Crystal, Symmetry, Method, Result
VYGe3, "P63/mmc, #194", r²SCAN, "abs. cross section per particle volume (small sphere in water, 400–700 nm) 7.9 μm²/μm³; abs. cross section per particle volume (small sphere in water, 700–1350 nm) 2.5 μm²/μm³"
zincblende MgTe, -, r2SCAN+rVV10, energy separation ΔE to the next valence band 0.00 eV
Sc8PSe4S3, R-3m, r²SCAN, interband contribution to ε_2 at 3 eV 3.1; interband contribution to ε_2 at 5 eV 8.4
Ba2SbO2Se2, "I4/mmm, #139", r²SCAN, average Bader volume of Ba 24.5 Å^3; average Bader volume of Sb 15.1 Å^3; average Bader volume of O 14.5 Å^3; average Bader volume of Se 34.7 Å^3
Sc4SbSe2S, "P2/m, #10", r²SCAN, D(E_F) 0.50 per eV per atom
TcTlH2Cl8, "C2/m, #12", r2SCAN+rVV10, 44 component of the elastic stiffness tensor in Voigt notation 8.0 GPa; 55 component of the elastic stiffness tensor in Voigt notation 9.6 GPa; 66 component of the elastic stiffness tensor in Voigt notation 8.7 GPa; 15 component of the elastic stiffness tensor in Voigt notation -0.9 GPa; 25 component of the elastic stiffness tensor in Voigt notation -1.4 GPa; 35 component of the elastic stiffness tensor in Voigt notation 1.1 GPa
C10H14O, "Cmc21, #36", r2SCAN+rVV10, EFG V_zz (O) -18.3 ×10²¹ V/m²; quadrupole asymmetry parameter for oxygen 0.32; absolute value of eQV_zz/h at the oxygen nucleus 11.3 MHz; O NQR frequency ν_NQR (highest line) 3.34 MHz
Ru6Nb7B8, "P6/m, #175", r²SCAN, nearest-neighbour B–B distance 1.86 Å; shortest Ru–B bond length 2.23 Å; shortest Nb–B bond length 2.37 Å
ordered Ta0.25Nb0.75V2, "P3m1, #156", r²SCAN, CIELAB lightness L* 84; CIE a* -2; b* coordinate in CIELAB colour space 3; C* value in CIELAB color space 4
Sc5CoCu2, Pbam, r²SCAN, shortest Sc–Co bond length 2.42 Å; shortest Sc–Cu bond length 2.67 Å
TaGa11La6O28, "C2, #5", r²SCAN, electron effective mass along the c axis 0.43 m0; effective mass of electrons along the crystallographic b axis 0.60 m0; effective electron mass along a* 0.62 m0
ZnVP2O7, P-1, r2SCAN+U, conduction-band effective mass 0.57 m0
Ga2CaP2, "R-3m, #166", r²SCAN, E_form -0.81 eV atom⁻¹
ZrIn2Br6, "P4/mnc, #128", r2SCAN+rVV10 shifted to the HSE06 gap, long-wavelength limit of the optical refractive index n_∞ 2.24; high-frequency relative permittivity 5.04; optical constant n at 589 nm 2.39; long-wavelength Δn 0.013; optical birefringence at 589 nm 0.006; Abbe value 10
moskvinite YNa2KSi6O15, -, r²SCAN, "effective mass of holes in the b direction 2.2 m0; a-axis hole mass m_h,a 2.4 m0"
V2CoNi2O8, "Cmce, #64", r2SCAN+U, electron effective mass along the a axis 2.7 m0; electron effective mass along the c axis 9.5 m0; effective mass of electrons along the crystallographic b axis 10 m0
Sr2MgAg4Sn3, P-4m2, r²SCAN, R at λ = 450 nm 43 %; R at λ = 550 nm 55 %; R at λ = 633 nm 56 %; R at λ = 650 nm 57 %
Al2ZrSc, "Pmma, #51", r²SCAN, interband contribution to ε_2 at 3 eV 14; interband contribution to ε_2 at 5 eV 8.6
Ag2MgBa3, "P4/mmm, #123", r²SCAN, EFG V_zz (Mg) -0.23 ×10²¹ V/m²; quadrupole asymmetry parameter for magnesium 0.00; absolute value of eQV_zz/h at the magnesium nucleus 1.09 MHz; Mg NQR frequency ν_NQR (highest line) 0.327 MHz; EFG V_zz (Ag) -0.88 ×10²¹ V/m²; quadrupole asymmetry parameter for silver 0.00
Ta2Ru3Sn2, R3m, r²SCAN, electron DOS effective mass 0.74 m0; effective density of states for electrons at T = 300 K 1.6e+19 cm^-3; gap to the next-higher conduction band 0.57 eV; hole mass 0.68 m0; hole DOS mass m_dh 1.2 m0; effective density of states for holes at T = 300 K 3.5e+19 cm^-3
NiCd2Tl3F9, "P-3m1, #164", r2SCAN+U, electron DOS effective mass 1.3 m0; effective density of states for electrons at T = 300 K 3.6e+19 cm^-3; splitting between the lowest CB and the next like-spin CB 0.44 eV; hole mass 2.9 m0; hole DOS mass m_dh 5.5 m0; effective density of states for holes at T = 300 K 3.3e+20 cm^-3
Zr6ZnN4, "Cmcm, #63", r²SCAN, atomic volume 14.3 Å^3/atom
Ti2FeO5, "C2/c, #15", r2SCAN+U, total magnetic moment per atom 0.00 μB per atom
PtBiF7, "P21/c, #14", r²SCAN, 46 component of the elastic stiffness tensor in Voigt notation -18.0 GPa